According to HSE06, the Zr–Ti complex (Zr<sub>Hf</sub>–Ti<sub>Hf</sub>) in monoclinic hafnia [P2<sub>1</sub>/c] (charge -1, spin 1/2, about C1 symmetry, nucleus: Hf with 7 O at 2.07 to 2.26 Å, 3.41 Å from the atom with the most spin) (remark: hardly checked against measurements for such a metal; the isotropic part lacks core polarization) has a ¹⁷⁷Hf A-tensor eigenvalue of smallest magnitude of 4.70 MHz, a ¹⁷⁷Hf A-tensor eigenvalue of intermediate magnitude of 5.04 MHz and a largest-magnitude principal value of the ¹⁷⁷Hf hyperfine tensor of 5.17 MHz. At the HSE06 level, W on Hf's site next to a vacancy of O in HfZrO4 [Pc] (polar orthorhombic phase, Hf and Zr in alternate (001) planes, charge 0, spin 1, on the O site with 2 Hf and 2 Zr at a mean 2.19 Å, about C1 symmetry, nucleus: Hf with 6 O at 2.01 to 2.22 Å, 3.52 Å from the atom with the most spin) (remark: hardly checked against measurements for such a metal; the isotropic part lacks core polarization) shows a ¹⁷⁷Hf A-tensor eigenvalue of smallest magnitude of -7.54 MHz, a ¹⁷⁷Hf A-tensor eigenvalue of intermediate magnitude of -7.90 MHz and a largest-magnitude principal value of the ¹⁷⁷Hf hyperfine tensor of -9.63 MHz.